{"formula": "AgSr2LaSe4", "sg": "P2/m, monoclinic", "case": "same cell size and shape as NaSr2LaSe4", "xc": "HSE06", "computed smallest direct gap [eV]": 2.355}
{"formula": "α-Li2O", "case": "+1.6% equibiaxial strain in (110)", "xc": "HSE06+BSE", "binding energy of the lowest direct exciton [eV]": 0.939, "energy of the lowest bright exciton [eV]": 5.992, "refractive index at 589 nm with excitons": 1.817, "experimental value": "unstrained Li2O (antifluorite (C1), Fm-3m): refractive index = 1.644 (at 589 nm)"}
{"formula": "ordered PtSi0.5Ge0.5", "sg": "Pmc21, orthorhombic", "xc": "r2SCAN", "formation energy [eV per atom]": -0.57}
{"formula": "RhPdZnAl", "sg": "P4mm", "case": "+3% uniaxial strain along [110]", "xc": "r2SCAN", "remark": "without LO-TO splitting", "highest zone-center phonon frequency [cm⁻¹]": 326}